Simulation summary

Q: What does PBEsol+U give for CuFe5O8 (F-43m) (remark: signs depend on the cell's orientation)?
A: The piezo coefficient d14 is -2.0 pC/N.

Q: What does r2SCAN and PBEsol+U give for ZnMnSe2 (P3m1) (remark: signs depend on the cell's orientation)?
A: The piezo coefficient d15 is 3.7 pC/N, the piezo coefficient d22 is -1.8 pC/N, the piezo coefficient d31 is 0.9 pC/N and the piezo coefficient d33 is -1.3 pC/N.

Task: estimate the r2SCAN result for La3Si6N11 (P4bm) (remark: signs depend on the cell's orientation).
Answer: piezo coefficient d15 -5.9 pC/N, piezo coefficient d31 0.4 pC/N and piezo coefficient d33 -6.4 pC/N

Task: estimate the r2SCAN result for La2O2(O2) (Amm2) (remark: signs depend on the cell's orientation).
Answer: piezo coefficient d15 8.6 pC/N, piezo coefficient d24 17.8 pC/N, piezo coefficient d31 1.7 pC/N, piezo coefficient d32 1.7 pC/N and piezo coefficient d33 2.3 pC/N

Task: estimate the r2SCAN+U and HSE06 result for Zn2Co3O8 (P63mc) (remark: signs depend on the cell's orientation).
Answer: piezo coefficient d15 0.6 pC/N, piezo coefficient d31 0.6 pC/N and piezo coefficient d33 -0.4 pC/N

Q: What does r2SCAN+U and HSE06 give for CrGeMoO6 (P42nm) (remark: signs depend on the cell's orientation)?
A: The piezo coefficient d15 is 2.6 pC/N, the piezo coefficient d31 is 0.7 pC/N and the piezo coefficient d33 is -1.2 pC/N.

Q: What does r2SCAN give for BaNdGaO4 (P212121) (remark: signs depend on the cell's orientation)?
A: The piezo coefficient d14 is 0.2 pC/N, the piezo coefficient d25 is -0.3 pC/N and the piezo coefficient d36 is 3.1 pC/N.

Q: What does r2SCAN+U and HSE06 give for huntite-type gadolinium iron borate (remark: signs depend on the cell's orientation)?
A: The piezo coefficient d11 is 9.7 pC/N and the piezo coefficient d14 is -18.0 pC/N.

Task: estimate the r2SCAN result for In5S5Br (Pmn21) (remark: signs depend on the cell's orientation).
Answer: piezo coefficient d15 -1.7 pC/N, piezo coefficient d24 1.8 pC/N, piezo coefficient d31 1.7 pC/N, piezo coefficient d32 -2.7 pC/N and piezo coefficient d33 -6.6 pC/N

Task: estimate the r2SCAN result for Mg2HfSnO6 (R3) (remark: signs depend on the cell's orientation).
Answer: piezo coefficient d11 0.0 pC/N, piezo coefficient d14 -0.3 pC/N, piezo coefficient d15 2.9 pC/N, piezo coefficient d22 1.3 pC/N, piezo coefficient d31 -1.0 pC/N and piezo coefficient d33 -0.9 pC/N

Q: What does r2SCAN+rVV10 and r2SCAN give for TlErP2Se6 (P21) (remark: signs depend on the cell's orientation)?
A: The piezo coefficient d34 is -3.6 pC/N and the piezo coefficient d36 is -1.7 pC/N.

Q: What does PBEsol+U give for NiCoTeO6 (P42nm) (remark: signs depend on the cell's orientation)?
A: The piezo coefficient d15 is 1.4 pC/N, the piezo coefficient d31 is -0.1 pC/N and the piezo coefficient d33 is 0.0 pC/N.